Simulation summary

Crystal & Symmetry & Method & Volume [Å^3/atom] \\
\hline
InScPt2Ga2 & P-3m1 & PET-MAD-S 1.6 (machine-learned potential) & 17.3 \\